We ran PET-OMat-S (machine-learned potential) on a (111)-oriented Mo surface (film 7.3 angstroms in thickness) and found that its surface energy is 3.07 J/m2. When Mo (bcc, Im-3m) is measured, the mean surface energy is 2.2 J/m².
We ran PBE+D3 on the (100) surface of rutile GeO2 (P42/mnm) (8.9 Å film) (remark: doubtful: it includes the strain energy of another functional's geometry) and found that its surface energy is 1.08 J/m2.
When the (100) surface of Ni2InSb (Pmn21) (3.8 Å film) is calculated with MACE-MPA-0 (machine-learned potential), the surface energy is 0.74 J/m2.
When a (010)-oriented TiCoNi2Al2 surface (Amm2) (film 4.0 angstroms in thickness) is calculated with r²SCAN, the surface energy is 1.83 J/m2.
We ran PBE on a (001)-oriented HfPdSi surface (Pnma) (film 11.4 angstroms in thickness) and found that its surface energy is 2.33 J/m2.
When a (11-20)-oriented beta-NaS surface (film 9.0 angstroms in thickness) is calculated with PBE, the surface energy is 0.38 J/m2.
When a (100)-oriented YCu2 surface (Imma) (film 8.5 angstroms in thickness) is calculated with LDA (remark: doubtful: it includes the strain energy of another functional's geometry), the surface energy is 1.60 J/m2.
We ran optB86b-vdW on a (100)-oriented BiSbSe3 surface (Pnma) (film 17.4 angstroms in thickness) (remark: doubtful: it includes the strain energy of another functional's geometry) and found that its surface energy is 0.25 J/m2.
When a (0001)-oriented CrSi2-type TaGe2 surface (film 9.0 angstroms in thickness) is calculated with SevenNet-l3i5 (machine-learned potential), the surface energy is 1.33 J/m2.
When the (11-20) surface of GaAl4As3Sb2 (R3m) (4.2 Å film) is calculated with PBEsol, the surface energy is 0.54 J/m2.
We ran PBE on a (10-10)-oriented CoNi2Si6 surface (P-3m1) (film 6.6 angstroms in thickness) and found that its surface energy is 1.55 J/m2.
When a (11-20)-oriented PbCdTe2 surface (R-3m) (film 8.8 angstroms in thickness) is calculated with PBE (remark: doubtful: it includes the strain energy of another functional's geometry), the surface energy is 0.13 J/m2.
We ran PET-OMAD-S (machine-learned potential) on a (010)-oriented InAl2P3 surface (Imm2) (film 12.0 angstroms in thickness) and found that its surface energy is 1.00 J/m2.
We ran LDA (VWN) on the (110) surface of rock-salt ZrN (Fm-3m) (9.7 Å film) (remark: doubtful: it includes the strain energy of another functional's geometry) and found that its surface energy is 2.99 J/m2.
When a (001)-oriented InScO3 surface (C2/m) (film 6.6 angstroms in thickness) is calculated with optB88-vdW (remark: doubtful: it includes the strain energy of another functional's geometry), the surface energy is 0.91 J/m2.
When a (001)-oriented Nb2W surface (Fmmm) (film 20.6 angstroms in thickness) is calculated with PBE (remark: doubtful: it includes the strain energy of another functional's geometry), the surface energy is 2.09 J/m2.
We ran PBE on the (101) surface of Ni2B (I4/mcm) (8.0 Å film) (remark: doubtful: it includes the strain energy of another functional's geometry) and found that its surface energy is 2.20 J/m2.
When the (010) surface of HfTi3N2 (Amm2) (3.5 Å film) is calculated with PBEsol, the surface energy is 2.41 J/m2.
We ran LDA on a (010)-oriented In2AlPAs2 surface (Cm) (film 8.3 angstroms in thickness) and found that its surface energy is 0.76 J/m2.
When a (110)-oriented rock-salt BaS surface (film 20.2 angstroms in thickness) is calculated with PBE+D3(BJ) (remark: doubtful: it includes the strain energy of another functional's geometry), the surface energy is 0.84 J/m2.
We ran PBE on a (11-20)-oriented TiIn surface (P-6m2) (film 9.3 angstroms in thickness) and found that its surface energy is 1.00 J/m2.
When a (001)-oriented B1 InN surface (film 14.0 angstroms in thickness) is calculated with WC (remark: doubtful: it includes the strain energy of another functional's geometry), the surface energy is 0.93 J/m2.
We ran PET-OMat-S (machine-learned potential) on the (010) surface of FeCoNi (Imm2) (5.2 Å film) and found that its surface energy is 2.50 J/m2.
We ran LDA on the (11-20) surface of GaAlAsBi (R3m) (12.6 Å film) and found that its surface energy is 0.49 J/m2.